GGA-PBEsol run on (1 1 0) AgPbSn surface in Fmmm, No. 69, 4.9 Å film finished: average nearest-neighbour interatomic distance = 2.879 Å, distance between the top and bottom atomic planes of the slab = 3.459 Å, minimum interatomic distance = 2.837 Å
GGA-PBE run on Al2AsBi in P3m1, (11-20) surface, 6.4 Å film finished: average nearest-neighbour interatomic distance = 2.540 Å, distance between the top and bottom atomic planes of the slab = 5.124 Å, minimum interatomic distance = 2.447 Å
GGA-PBE run on (1 1 0) Cu₂InAl₃ surface in Fmm2, No. 42, 4.4 Å film finished: average nearest-neighbour interatomic distance = 2.528 Å, distance between the top and bottom atomic planes of the slab = 3.897 Å, minimum interatomic distance = 2.442 Å
GGA-PBEsol run on (1 0 0) Si₂CGe surface in P4̄m2, No. 115, 5.2 Å film finished: average nearest-neighbour interatomic distance = 2.059 Å, distance between the top and bottom atomic planes of the slab = 4.732 Å, minimum interatomic distance = 1.866 Å